Crystal	Space group	System	Method	Atomic volume [A^3/atom]
Sn₃Si₇	I4̄m2, #119	-3% uniaxial deformation along [110]	DFT (PBEsol)	24
layered LiMoO2	R-3m	at 6 GPa	vdW-DF3-opt1	9
Nb2Mn	I4/mcm	-	r2SCAN+rVV10	16
WSi	P4/nmm	-	TPSS	14